{"compound": "amorphous InGaZnO4 of low density (4.75 g/cm³)", "system": "O atom (bonded to 2 In and 1 Zn; 3.94 Å from the defect) at an O vacancy holding one H (charge -1; as H on metal; the missing O was bonded to 2 In, 1 Ga and 1 Zn; nearest metals Zn at 2.1 Å, Ga at 2.2 Å, In at 2.6 Å, Ga at 3.2 Å and In at 3.2 Å)", "method": "r2SCAN", "remark": "not checked against measurements; a learned potential made the glass; it may ionize in a larger cell; metals trap two of the electrons, and in HSE06 such forms are almost never as stable as charge +1; includes a lasting rearrangement of the glass; without the cell's charged background, about 0.2 eV higher per unit of positive charge; with the core hole its sign may differ", "O 1s XPS binding energy shift (initial-state approximation) referenced to the mean of all O sites in the defect-free film [eV]": -0.30, "defect-induced initial-state shift in the O 1s binding energy of the same atom [eV]": 0.08}
{"compound": "amorphous In-Ga-Zn-O (In:Ga:Zn = 2:1:2)", "system": "O atom (neighbours Zn at 1.97 Å (which has 4 O), Zn at 2.03 Å (4 O), In at 2.20 Å (5 O), In at 2.23 Å (6 O); 2.71 Å from the defect) at interstitial H (charge -1; as H on metal; nearest metals In at 1.9 Å, In at 2.0 Å, Zn at 3.1 Å, Zn at 3.3 Å and Zn at 3.5 Å)", "method": "r2SCAN", "remark": "not checked against measurements; a learned potential made the glass; usually not the lowest form at this charge; includes a lasting rearrangement of the glass; without the cell's charged background, about 0.2 eV higher per unit of positive charge; with the core hole its sign may differ", "O 1s XPS binding energy shift (initial-state approximation) referenced to the mean of all O sites in the defect-free film [eV]": -0.21, "defect-induced initial-state shift in the O 1s binding energy of the same atom [eV]": -0.26}
{"compound": "amorphous In-Ga-Zn-O (In:Ga:Zn = 5:1:6)", "system": "O atom (bonded to 2 In and 2 Zn; 3.49 Å from the defect) at an O vacancy (charge +2; the missing O was bonded to 3 In; nearest metals In at 2.3 Å, In at 2.5 Å, In at 3.0 Å, In at 3.2 Å and In at 3.3 Å)", "method": "r2SCAN", "remark": "not checked against measurements; a learned potential made the glass; includes a lasting rearrangement of the glass; without the cell's charged background, about 0.2 eV higher per unit of positive charge; with the core hole its sign may differ", "O 1s XPS binding energy shift (initial-state approximation) referenced to the mean of all O sites in the defect-free film [eV]": 0.07, "defect-induced initial-state shift in the O 1s binding energy of the same atom [eV]": 0.28}
{"compound": "amorphous Ga-Zn-O with Ga:Zn = 5:1", "system": "O atom (bonded to 3 Ga; 3.90 Å from the defect) at an O vacancy (charge +2; the missing O was bonded to 4 Ga; nearest metals Ga at 1.9 Å, Ga at 2.1 Å, Ga at 2.2 Å, Ga at 2.4 Å and Ga at 3.6 Å)", "method": "r2SCAN", "remark": "not checked against measurements; a learned potential made the glass; without the cell's charged background, about 0.2 eV higher per unit of positive charge; with the core hole its sign may differ", "O 1s XPS binding energy shift (initial-state approximation) referenced to the mean of all O sites in the defect-free film [eV]": 0.83, "defect-induced initial-state shift in the O 1s binding energy of the same atom [eV]": 0.48}
{"compound": "amorphous In-Zn-O with In:Zn = 1:1", "system": "O atom (bonded to 3 In and 1 Zn; to 4 In without the defect; 3.74 Å from the defect) at interstitial H (charge -1; as a hydroxyl; nearest metals In at 2.6 Å, In at 2.7 Å, In at 2.7 Å, Zn at 2.9 Å and Zn at 3.1 Å)", "method": "r2SCAN", "remark": "not checked against measurements; a learned potential made the glass; metals trap two of the electrons, and in HSE06 such forms are almost never as stable as charge +1; includes a lasting rearrangement of the glass; without the cell's charged background, about 0.2 eV higher per unit of positive charge; with the core hole its sign may differ", "O 1s XPS binding energy shift (initial-state approximation) referenced to the mean of all O sites in the defect-free film [eV]": -0.05, "defect-induced initial-state shift in the O 1s binding energy of the same atom [eV]": 0.41}
{"compound": "amorphous In-Ga-Zn oxide (In:Ga:Zn = 1:3:6)", "system": "O atom (bonded to 1 In and 3 Zn; 2.90 Å from the defect) at an O vacancy (charge +2; the missing O was bonded to 1 In and 2 Zn; nearest metals In at 2.3 Å, Zn at 2.6 Å, Zn at 2.9 Å, Zn at 2.9 Å and Zn at 3.1 Å)", "method": "r2SCAN", "remark": "not checked against measurements; a learned potential made the glass; without the cell's charged background, about 0.2 eV higher per unit of positive charge; with the core hole its sign may differ", "O 1s XPS binding energy shift (initial-state approximation) referenced to the mean of all O sites in the defect-free film [eV]": 0.42, "defect-induced initial-state shift in the O 1s binding energy of the same atom [eV]": 0.12}
{"compound": "amorphous In-Ga-Zn oxide (In:Ga:Zn = 4:2:3)", "system": "O atom (bonded to 1 In and 3 Zn; 2.78 Å from the defect) at an O vacancy holding two H (charge 0; as two H on metals; the missing O was bonded to 3 In and 1 Zn; nearest metals Zn at 2.1 Å, In at 2.2 Å, In at 2.3 Å, In at 2.5 Å and Zn at 3.1 Å)", "method": "r2SCAN", "remark": "not checked against measurements; a learned potential made the glass; with the core hole its sign may differ", "O 1s XPS binding energy shift (initial-state approximation) referenced to the mean of all O sites in the defect-free film [eV]": -0.37, "defect-induced initial-state shift in the O 1s binding energy of the same atom [eV]": 0.17}
{"compound": "amorphous In-Ga-Zn-O (In:Ga:Zn = 4:1:1)", "system": "O atom (bonded to 3 In; 2.99 Å from the defect) at an O vacancy holding one H (charge -1; as H on metal; the missing O was bonded to 2 In and 1 Ga; nearest metals In at 1.7 Å, In at 1.8 Å, In at 2.1 Å, In at 3.0 Å and In at 3.6 Å)", "method": "r2SCAN", "remark": "not checked against measurements; a learned potential made the glass; it may ionize in a larger cell; metals trap two of the electrons, and in HSE06 such forms are almost never as stable as charge +1; without the cell's charged background, about 0.2 eV higher per unit of positive charge; with the core hole its sign may differ", "O 1s XPS binding energy shift (initial-state approximation) referenced to the mean of all O sites in the defect-free film [eV]": -0.51, "defect-induced initial-state shift in the O 1s binding energy of the same atom [eV]": -0.04}
{"compound": "amorphous form of In2O3", "system": "O atom (bonded to 4 In; 3.71 Å from the defect) at an O vacancy (charge +2; the missing O was bonded to 4 In; nearest metals In at 2.2 Å, In at 2.4 Å, In at 2.4 Å, In at 2.7 Å and In at 4.0 Å)", "method": "r2SCAN", "remark": "not checked against measurements; a learned potential made the glass; without the cell's charged background, about 0.2 eV higher per unit of positive charge; with the core hole its sign may differ", "O 1s XPS binding energy shift (initial-state approximation) referenced to the mean of all O sites in the defect-free film [eV]": -0.19, "defect-induced initial-state shift in the O 1s binding energy of the same atom [eV]": 0.01}